[r²SCAN] HfZr4N5 (I4/m), (310) surface: E_surf = 1.58 J/m2
[r²SCAN] Na3B5O8S (P21/c), (110) surface: E_surf = 0.55 J/m2